DFT results

[r²SCAN+rVV10] tetragonal P42/nmc HfO2 co-doped with Gd on 12.5% of cation sites and F on 6.25% of anion sites, stress-free, Hf28Gd4O60F4 SQS supercell, one configuration (remark: the tetragonal cell is distorted, and is tetragonal only on average): average Born effective charge of Gd = 4.01 e, average Born effective charge of Hf = 5.18 e, average Born effective charge of O = -2.58 e, average Born effective charge of F = -1.57 e